| Formula | Case | Method | Remark | d<sub>min</sub>(N–Rh), adsorbate N to surface Rh [Å] | Longest N-H bond length in the adsorbate [Å] | Adsorbate N–N bond length [Å] |
|---|---|---|---|---|---|---|
| NH<sub>2</sub>NH adsorbed on Rh(211) precovered with 1.7 hfac per nm² | 1.78 nm² cell, hfac: hexafluoroacetylacetonate | rev-vdW-DF2 | the layer rearranges into a higher form than its reference, and a lower one may exist; the layer has a lower arrangement that the search missed; the search may have missed a lower arrangement of the layer | 2.05 | 1.05 | 1.40 |